Relaxed structures from a DFT study of Zn at the coincidence interface of Cu(111) with Al-terminated wurtzite AlN(0001)

They can include metastable forms and reference structures, such as a clean host or a free molecule. Learned potentials proposed many of the starting structures, and made any amorphous part.

A slab (Al36Cu90N36Zn), relaxed in r2SCAN with the first 31 atoms held:
163
Lattice="8.849 2.1896 0 -6.3207 6.5687 0 0 0 35.53" pbc="T T F"
Al -0.415 1.694 14.159
Al 2.531 2.423 14.184
Al 5.483 3.157 14.184
Al -2.521 3.886 14.184
Al 0.422 4.619 14.184
Al 3.371 5.346 14.184
Al -4.636 6.073 14.159
Al -1.685 6.801 14.184
Al 1.267 7.539 14.159
N 2.531 8.751 14.692
N -2.099 2.185 14.769
N 0.847 2.913 14.765
N 3.795 3.642 14.85
N 1.684 5.836 14.769
N 4.637 6.56 14.765
N -3.369 7.286 14.769
N -0.42 8.023 14.765
N -1.261 5.102 14.871
Cu 2.531 8.751 16.649
Cu 6.308 2.038 16.653
Cu -1.423 2.163 16.673
Cu 3.805 2.225 16.668
Cu 1.149 2.268 16.653
Cu -0.071 4.347 16.747
Cu 2.562 4.343 16.668
Cu -2.511 4.448 16.747
Cu 5.018 4.36 16.668
Cu 1.365 6.431 16.673
Cu -1.203 6.511 16.747
Cu 3.928 6.621 16.653
Cu -3.726 6.712 16.673
Al 0.845 2.911 6.503
Al 3.796 3.642 6.501
Al -1.262 5.102 6.501
Al 4.638 6.563 6.504
Al -0.417 8.021 6.503
Al 2.531 8.751 6.512
Al 6.747 4.372 6.877
Al 1.688 5.833 6.878
Al -3.369 7.29 6.874
N -0.398 1.691 7.236
N 2.526 2.446 7.229
N 5.466 3.141 7.229
N -2.531 3.906 7.229
N 0.409 4.601 7.229
N 3.394 5.339 7.229
N -4.647 6.059 7.236
N -1.663 6.799 7.229
N 1.261 7.556 7.236
Al -0.396 1.69 9.165
Al 2.526 2.448 9.156
Al 5.464 3.14 9.157
Al -2.532 3.908 9.156
Al 0.408 4.598 9.156
Al 3.396 5.338 9.156
Al -4.648 6.058 9.165
Al -1.66 6.799 9.156
Al 1.26 7.558 9.165
N 6.742 4.373 9.716
N 1.689 5.829 9.715
N -3.366 7.293 9.716
N 0.849 2.915 9.765
N 3.795 3.642 9.761
N -1.261 5.102 9.761
N 4.639 6.558 9.766
N -0.422 8.023 9.765
N 2.531 8.751 9.762
Al 0.849 2.914 11.678
Al 3.795 3.642 11.669
Al 6.743 4.375 11.658
Al -1.261 5.102 11.669
Al 1.686 5.829 11.658
Al 4.638 6.558 11.678
Al -3.365 7.291 11.658
Al -0.422 8.023 11.678
Al 2.531 8.751 11.676
N -0.423 1.702 12.237
N -4.625 6.076 12.238
N 1.264 7.528 12.237
N 2.539 2.424 12.262
N 5.478 3.163 12.262
N -2.521 3.887 12.264
N 0.421 4.618 12.264
N 3.369 5.339 12.262
N -1.684 6.801 12.264
Cu 5.039 1.443 18.731
Cu -0.021 1.451 18.686
Cu 2.499 1.489 18.714
Cu 3.795 3.641 18.737
Cu 6.306 3.593 18.712
Cu 1.269 3.662 18.731
Cu -5.043 5.85 18.686
Cu 2.58 5.839 18.713
Cu 5.076 5.817 18.73
Cu 1.278 7.999 18.685
Cu -1.273 3.618 18.765
Cu 0.028 5.832 18.766
Cu -2.54 5.852 18.766
Cu 1.261 0.716 20.782
Cu -2.529 2.893 20.804
Cu 0.006 2.902 20.799
Cu 2.528 2.909 20.803
Cu 5.055 2.902 20.802
Cu 7.587 2.9 20.781
Cu -3.796 5.092 20.798
Cu -1.262 5.094 20.811
Cu 1.277 5.099 20.806
Cu 3.797 5.095 20.801
Cu -2.536 7.292 20.806
Cu 0.001 7.29 20.798
Cu 2.532 7.288 20.782
Cu 2.524 8.74 22.85
Cu -1.266 2.168 22.858
Cu 1.263 2.168 22.859
Cu 3.789 2.171 22.868
Cu 6.318 2.172 22.859
Cu -2.534 4.358 22.861
Cu 0 4.359 22.864
Cu 2.528 4.359 22.868
Cu 5.052 4.359 22.866
Cu -3.799 6.549 22.857
Cu 3.787 6.549 22.857
Cu -1.268 6.551 22.863
Cu 1.262 6.552 22.857
Cu -0.007 1.442 24.923
Cu 2.522 1.441 24.928
Cu 5.052 1.444 24.927
Cu -1.272 3.633 24.922
Cu 1.258 3.631 24.928
Cu 3.789 3.633 24.93
Cu 6.315 3.633 24.926
Cu -5.065 5.82 24.919
Cu -2.536 5.821 24.924
Cu -0.007 5.823 24.924
Cu 2.522 5.822 24.926
Cu 5.049 5.823 24.928
Cu 1.258 8.011 24.922
Cu 1.254 0.708 26.981
Cu -2.537 2.897 26.982
Cu -0.009 2.896 26.981
Cu 2.518 2.896 26.984
Cu 5.047 2.897 26.986
Cu 7.575 2.896 26.981
Cu -3.805 5.088 26.982
Cu -1.275 5.086 26.981
Cu 1.254 5.087 26.981
Cu 3.782 5.085 26.985
Cu -2.538 7.276 26.982
Cu -0.009 7.276 26.983
Cu 2.519 7.276 26.983
Cu -1.282 2.164 29.028
Cu 3.792 2.165 29.03
Cu 6.311 2.164 29.025
Cu -2.539 4.354 29.023
Cu -0.015 4.361 29.028
Cu 2.522 4.363 29.03
Cu 5.047 4.356 29.024
Cu -3.796 6.537 29.029
Cu -1.272 6.544 29.024
Cu 1.254 6.545 29.024
Cu 3.783 6.544 29.024
Cu 2.515 8.726 29.029
Zn 1.255 2.164 29.17

A slab (Al36Cu90N36Zn), relaxed in r2SCAN with the first 31 atoms held:
163
Lattice="8.849 2.1896 0 -6.3207 6.5687 0 0 0 35.53" pbc="T T F"
Al -0.415 1.694 14.159
Al 2.531 2.423 14.184
Al 5.483 3.157 14.184
Al -2.521 3.886 14.184
Al 0.422 4.619 14.184
Al 3.371 5.346 14.184
Al -4.636 6.073 14.159
Al -1.685 6.801 14.184
Al 1.267 7.539 14.159
N 2.531 8.751 14.692
N -2.099 2.185 14.769
N 0.847 2.913 14.765
N 3.795 3.642 14.85
N 1.684 5.836 14.769
N 4.637 6.56 14.765
N -3.369 7.286 14.769
N -0.42 8.023 14.765
N -1.261 5.102 14.871
Cu 2.531 8.751 16.649
Cu 6.308 2.038 16.653
Cu -1.423 2.163 16.673
Cu 3.805 2.225 16.668
Cu 1.149 2.268 16.653
Cu -0.071 4.347 16.747
Cu 2.562 4.343 16.668
Cu -2.511 4.448 16.747
Cu 5.018 4.36 16.668
Cu 1.365 6.431 16.673
Cu -1.203 6.511 16.747
Cu 3.928 6.621 16.653
Cu -3.726 6.712 16.673
Al 0.844 2.912 6.504
Al 3.795 3.643 6.502
Al -1.261 5.102 6.501
Al 4.638 6.564 6.504
Al -0.417 8.021 6.504
Al 2.531 8.752 6.513
Al 6.746 4.372 6.876
Al 1.688 5.833 6.876
Al -3.369 7.291 6.877
N -0.398 1.691 7.237
N 2.526 2.446 7.23
N 5.466 3.141 7.23
N -2.531 3.906 7.23
N 0.409 4.601 7.23
N 3.394 5.34 7.23
N -4.647 6.06 7.237
N -1.662 6.799 7.23
N 1.261 7.556 7.237
Al -0.396 1.691 9.166
Al 2.526 2.449 9.157
Al 5.464 3.14 9.157
Al -2.532 3.908 9.156
Al 0.408 4.599 9.156
Al 3.396 5.339 9.157
Al -4.649 6.058 9.166
Al -1.66 6.8 9.156
Al 1.26 7.557 9.166
N 6.742 4.374 9.716
N 1.689 5.829 9.716
N -3.366 7.293 9.716
N 0.849 2.915 9.766
N 3.795 3.643 9.761
N -1.261 5.102 9.762
N 4.638 6.558 9.766
N -0.422 8.023 9.766
N 2.531 8.751 9.763
Al 0.849 2.914 11.678
Al 3.795 3.642 11.669
Al 6.743 4.375 11.658
Al -1.261 5.102 11.67
Al 1.686 5.829 11.658
Al 4.638 6.558 11.678
Al -3.365 7.291 11.658
Al -0.422 8.023 11.678
Al 2.531 8.751 11.676
N -0.423 1.702 12.238
N -4.625 6.076 12.238
N 1.264 7.528 12.237
N 2.539 2.424 12.262
N 5.478 3.163 12.262
N -2.521 3.887 12.264
N 0.421 4.618 12.264
N 3.369 5.339 12.262
N -1.684 6.801 12.264
Cu 5.042 1.445 18.732
Cu -0.018 1.454 18.685
Cu 2.502 1.492 18.714
Cu 3.797 3.644 18.738
Cu 6.309 3.596 18.713
Cu 1.272 3.664 18.731
Cu 2.582 5.841 18.713
Cu 5.079 5.82 18.73
Cu -5.039 5.853 18.685
Cu 1.281 8.001 18.685
Cu -1.271 3.619 18.765
Cu 0.031 5.834 18.766
Cu -2.538 5.855 18.766
Cu 1.266 0.722 20.781
Cu -2.526 2.898 20.806
Cu 0.01 2.906 20.799
Cu 2.532 2.914 20.804
Cu 5.06 2.907 20.803
Cu 7.592 2.905 20.78
Cu -3.791 5.098 20.799
Cu -1.258 5.099 20.809
Cu 1.282 5.103 20.806
Cu 3.802 5.1 20.803
Cu -2.531 7.298 20.807
Cu 0.007 7.294 20.798
Cu 2.538 7.293 20.78
Cu 2.532 8.746 22.848
Cu -1.26 2.171 22.855
Cu 1.268 2.175 22.859
Cu 3.795 2.178 22.87
Cu 6.325 2.176 22.859
Cu -2.526 4.364 22.863
Cu 0.007 4.365 22.863
Cu 2.535 4.366 22.87
Cu 5.059 4.364 22.87
Cu -3.794 6.558 22.855
Cu -1.261 6.557 22.863
Cu 1.273 6.559 22.856
Cu 3.795 6.557 22.859
Cu 0.002 1.447 24.922
Cu 2.527 1.452 24.929
Cu 5.059 1.452 24.93
Cu -1.261 3.63 24.918
Cu 1.269 3.639 24.93
Cu 3.795 3.64 24.939
Cu 6.323 3.637 24.929
Cu -5.058 5.831 24.922
Cu -2.535 5.834 24.918
Cu 0.011 5.834 24.918
Cu 2.534 5.831 24.929
Cu 5.057 5.829 24.93
Cu 1.269 8.021 24.922
Cu 1.264 0.714 26.987
Cu -2.534 2.896 26.99
Cu 0.008 2.896 26.989
Cu 2.529 2.908 26.993
Cu 5.057 2.906 26.992
Cu 7.588 2.908 26.986
Cu -3.807 5.095 26.989
Zn -1.265 5.096 26.99
Cu 1.276 5.097 26.99
Cu 3.793 5.095 26.993
Cu -2.535 7.296 26.991
Cu 0.007 7.298 26.988
Cu 2.526 7.287 26.986
Cu -1.261 2.178 29.033
Cu 1.269 2.172 29.034
Cu 3.795 2.178 29.037
Cu 6.324 2.181 29.033
Cu 2.531 4.364 29.037
Cu 5.056 4.365 29.036
Cu -3.79 6.553 29.034
Cu 1.263 6.556 29.035
Cu 3.789 6.554 29.034
Cu 2.53 8.744 29.029
Cu -2.533 4.363 29.054
Cu 0.006 4.362 29.054
Cu -1.262 6.561 29.054

A slab (Al36Cu91N36Zn), relaxed in r2SCAN with the first 31 atoms held:
164
Lattice="8.849 2.1896 0 -6.3207 6.5687 0 0 0 35.53" pbc="T T F"
Al -0.415 1.694 14.159
Al 2.531 2.423 14.184
Al 5.483 3.157 14.184
Al -2.521 3.886 14.184
Al 0.422 4.619 14.184
Al 3.371 5.346 14.184
Al -4.636 6.073 14.159
Al -1.685 6.801 14.184
Al 1.267 7.539 14.159
N 2.531 8.751 14.692
N -2.099 2.185 14.769
N 0.847 2.913 14.765
N 3.795 3.642 14.85
N 1.684 5.836 14.769
N 4.637 6.56 14.765
N -3.369 7.286 14.769
N -0.42 8.023 14.765
N -1.261 5.102 14.871
Cu 2.531 8.751 16.649
Cu 6.308 2.038 16.653
Cu -1.423 2.163 16.673
Cu 3.805 2.225 16.668
Cu 1.149 2.268 16.653
Cu -0.071 4.347 16.747
Cu 2.562 4.343 16.668
Cu -2.511 4.448 16.747
Cu 5.018 4.36 16.668
Cu 1.365 6.431 16.673
Cu -1.203 6.511 16.747
Cu 3.928 6.621 16.653
Cu -3.726 6.712 16.673
Zn 2.552 2.389 4.653
Al 2.938 0.782 6.545
Al 0.933 2.908 6.51
Al 3.727 3.602 6.512
Al 5.802 1.445 6.632
Al -4.223 4.388 6.573
Al -1.254 5.121 6.576
Al 1.713 5.739 6.64
Al 0.092 0.028 6.663
Al -2.106 2.198 7.022
N 1.264 7.537 7.018
N -0.394 1.71 7.216
N 5.458 3.156 7.215
N -2.533 3.923 7.23
N 0.404 4.591 7.233
N 3.406 5.336 7.235
N -4.594 6.071 7.264
N -1.711 6.785 7.256
N 2.535 2.426 7.371
Al 0.42 4.601 9.144
Al 3.387 5.337 9.145
Al 1.266 7.53 9.11
Al -0.374 1.703 9.175
Al 2.534 2.425 9.201
Al 5.442 3.14 9.167
Al -2.536 3.93 9.18
Al -4.609 6.076 9.168
Al -1.7 6.798 9.158
N 6.744 4.375 9.672
N 1.688 5.835 9.708
N -0.412 8.014 9.717
N 2.527 8.74 9.709
N 0.847 2.922 9.788
N 3.797 3.651 9.784
N -1.254 5.106 9.763
N 4.633 6.559 9.768
N -3.363 7.288 9.794
Al 0.849 2.918 11.689
Al 3.794 3.646 11.68
Al 6.744 4.375 11.652
Al -1.257 5.104 11.67
Al 1.686 5.831 11.653
Al 4.634 6.558 11.68
Al -3.364 7.289 11.69
Al -0.417 8.018 11.661
Al 2.53 8.745 11.658
N -0.424 1.695 12.223
N 5.484 3.159 12.248
N -4.635 6.072 12.241
N 1.264 7.53 12.227
N 2.538 2.428 12.273
N -2.521 3.885 12.254
N 0.422 4.622 12.266
N 3.366 5.342 12.264
N -1.674 6.801 12.268
Cu 5.04 1.444 18.731
Cu -0.021 1.451 18.685
Cu 2.499 1.49 18.713
Cu 3.795 3.642 18.737
Cu 6.307 3.594 18.712
Cu 1.27 3.663 18.731
Cu 2.58 5.84 18.713
Cu 5.077 5.817 18.73
Cu -5.042 5.851 18.685
Cu 1.279 8 18.685
Cu -1.273 3.618 18.765
Cu 0.028 5.833 18.766
Cu -2.54 5.852 18.766
Cu 1.261 0.717 20.782
Cu -2.53 2.894 20.805
Cu 0.006 2.902 20.798
Cu 2.528 2.91 20.802
Cu 5.055 2.904 20.802
Cu 7.587 2.901 20.781
Cu -3.796 5.093 20.798
Cu -1.262 5.095 20.81
Cu 1.277 5.099 20.805
Cu 3.797 5.096 20.802
Cu -2.536 7.293 20.806
Cu 0.001 7.291 20.798
Cu 2.533 7.289 20.781
Cu 2.525 8.741 22.849
Cu -1.266 2.17 22.857
Cu 1.263 2.17 22.858
Cu 3.789 2.173 22.867
Cu 6.318 2.174 22.858
Cu -2.532 4.36 22.863
Cu 0 4.361 22.863
Cu 2.528 4.361 22.867
Cu 5.052 4.361 22.867
Cu -3.798 6.551 22.857
Cu -1.268 6.553 22.863
Cu 1.263 6.554 22.857
Cu 3.787 6.552 22.858
Cu -0.006 1.444 24.921
Cu 2.522 1.443 24.926
Cu 5.051 1.445 24.926
Cu -1.27 3.633 24.924
Cu 1.258 3.632 24.926
Cu 3.787 3.634 24.932
Cu 6.315 3.635 24.926
Cu -5.064 5.824 24.921
Cu -2.536 5.824 24.924
Cu -0.006 5.824 24.923
Cu 2.522 5.824 24.926
Cu 5.049 5.824 24.927
Cu 1.259 8.014 24.921
Cu 1.254 0.708 26.982
Cu -2.538 2.898 26.982
Cu -0.009 2.898 26.981
Cu 2.519 2.897 26.984
Cu 5.048 2.898 26.984
Cu 7.576 2.898 26.981
Cu -3.804 5.088 26.981
Cu -1.274 5.088 26.98
Cu 1.254 5.087 26.982
Cu 3.782 5.088 26.984
Cu -2.538 7.277 26.982
Cu -0.009 7.278 26.981
Cu 2.518 7.277 26.981
Cu -1.273 2.167 29.023
Cu 1.255 2.166 29.025
Cu 3.784 2.167 29.025
Cu 6.313 2.167 29.024
Cu -2.538 4.357 29.022
Cu -0.01 4.356 29.022
Cu 2.519 4.356 29.025
Cu 5.048 4.357 29.024
Cu -3.801 6.546 29.024
Cu -1.273 6.546 29.023
Cu 1.255 6.546 29.023
Cu 3.783 6.546 29.024
Cu 2.52 8.735 29.024

A slab (Al36Cu91N36Zn, net moment 0.1 μB), relaxed in r2SCAN with the first 31 atoms held:
164
Lattice="8.849 2.1896 0 -6.3207 6.5687 0 0 0 35.53" pbc="T T F"
Al -0.415 1.694 14.159
Al 2.531 2.423 14.184
Al 5.483 3.157 14.184
Al -2.521 3.886 14.184
Al 0.422 4.619 14.184
Al 3.371 5.346 14.184
Al -4.636 6.073 14.159
Al -1.685 6.801 14.184
Al 1.267 7.539 14.159
N 2.531 8.751 14.692
N -2.099 2.185 14.769
N 0.847 2.913 14.765
N 3.795 3.642 14.85
N 1.684 5.836 14.769
N 4.637 6.56 14.765
N -3.369 7.286 14.769
N -0.42 8.023 14.765
N -1.261 5.102 14.871
Cu 2.531 8.751 16.649
Cu 6.308 2.038 16.653
Cu -1.423 2.163 16.673
Cu 3.805 2.225 16.668
Cu 1.149 2.268 16.653
Cu -0.071 4.347 16.747
Cu 2.562 4.343 16.668
Cu -2.511 4.448 16.747
Cu 5.018 4.36 16.668
Cu 1.365 6.431 16.673
Cu -1.203 6.511 16.747
Cu 3.928 6.621 16.653
Cu -3.726 6.712 16.673
Zn -1.703 6.811 4.637
Al -4.166 4.458 6.545
Al -1.272 5.164 6.521
Al -0.475 7.972 6.532
Al 0.839 2.887 6.562
Al 3.804 3.548 6.586
Al -6.29 6.572 6.551
Al -3.337 7.274 6.576
Al 1.664 5.841 6.833
Al -2.089 2.181 6.991
N 3.409 5.332 7.083
N 2.509 2.413 7.239
N 5.487 3.13 7.233
N -2.515 3.908 7.218
N 0.404 4.593 7.212
N 1.255 7.568 7.201
N -0.394 1.683 7.277
N -4.638 6.094 7.266
N -1.687 6.8 7.354
Al 2.523 2.414 9.147
Al 0.405 4.598 9.147
Al 3.401 5.34 9.111
Al 1.258 7.562 9.147
Al -0.384 1.685 9.202
Al 5.466 3.125 9.174
Al -2.525 3.925 9.163
Al -4.631 6.086 9.161
Al -1.687 6.806 9.197
N 3.789 3.644 9.727
N 6.739 4.378 9.698
N 1.698 5.829 9.674
N 4.633 6.558 9.737
N 2.947 0.729 9.783
N 0.855 2.92 9.768
N -1.255 5.099 9.778
N -0.415 8.021 9.781
N 2.532 8.742 9.768
Al 1.69 5.829 11.643
Al 0.853 2.917 11.68
Al 3.791 3.643 11.655
Al 6.742 4.377 11.659
Al -1.258 5.101 11.678
Al 4.635 6.558 11.666
Al -3.368 7.292 11.683
Al -0.418 8.021 11.687
Al 2.532 8.745 11.678
N -0.423 1.702 12.23
N 3.369 5.339 12.249
N -4.628 6.069 12.244
N 1.267 7.522 12.237
N 2.54 2.432 12.269
N 5.475 3.165 12.253
N -2.525 3.887 12.258
N 0.427 4.621 12.261
N -1.681 6.799 12.272
Cu 5.04 1.444 18.731
Cu -0.02 1.451 18.685
Cu 2.499 1.49 18.713
Cu 3.795 3.642 18.737
Cu 6.307 3.594 18.712
Cu 1.27 3.663 18.731
Cu 2.58 5.84 18.713
Cu 5.077 5.817 18.73
Cu -5.042 5.851 18.685
Cu 1.279 8 18.685
Cu -1.273 3.618 18.765
Cu 0.029 5.833 18.766
Cu -2.54 5.852 18.766
Cu 1.261 0.717 20.782
Cu -2.529 2.894 20.805
Cu 0.006 2.902 20.798
Cu 2.528 2.91 20.802
Cu 5.055 2.904 20.802
Cu 7.588 2.901 20.781
Cu -3.795 5.093 20.799
Cu -1.262 5.095 20.81
Cu 1.277 5.099 20.805
Cu 3.797 5.096 20.802
Cu -2.535 7.293 20.806
Cu 0.002 7.291 20.798
Cu 2.533 7.289 20.781
Cu 2.525 8.741 22.849
Cu -1.265 2.17 22.857
Cu 1.263 2.17 22.858
Cu 3.789 2.173 22.867
Cu 6.319 2.174 22.858
Cu -2.532 4.36 22.863
Cu 0 4.361 22.863
Cu 2.528 4.361 22.867
Cu 5.053 4.36 22.867
Cu -3.798 6.551 22.857
Cu -1.268 6.553 22.863
Cu 1.263 6.554 22.857
Cu 3.788 6.552 22.858
Cu -0.006 1.444 24.921
Cu 2.522 1.443 24.926
Cu 5.052 1.445 24.926
Cu -1.27 3.633 24.924
Cu 1.258 3.632 24.926
Cu 3.787 3.634 24.932
Cu 6.316 3.635 24.926
Cu -5.064 5.824 24.921
Cu -2.535 5.824 24.924
Cu -0.005 5.824 24.923
Cu 2.522 5.824 24.926
Cu 5.049 5.824 24.927
Cu 1.259 8.014 24.921
Cu 1.255 0.708 26.982
Cu -2.537 2.898 26.982
Cu -0.009 2.897 26.981
Cu 2.519 2.897 26.984
Cu 5.049 2.898 26.984
Cu 7.577 2.898 26.981
Cu -3.803 5.088 26.981
Cu -1.274 5.088 26.98
Cu 1.254 5.087 26.982
Cu 3.783 5.088 26.984
Cu -2.537 7.277 26.982
Cu -0.008 7.277 26.981
Cu 2.519 7.277 26.981
Cu -1.273 2.167 29.023
Cu 1.255 2.166 29.025
Cu 3.784 2.167 29.025
Cu 6.313 2.167 29.024
Cu -2.537 4.357 29.022
Cu -0.009 4.356 29.022
Cu 2.519 4.356 29.025
Cu 5.048 4.357 29.024
Cu -3.801 6.546 29.024
Cu -1.273 6.546 29.023
Cu 1.255 6.546 29.023
Cu 3.783 6.546 29.025
Cu 2.52 8.735 29.024
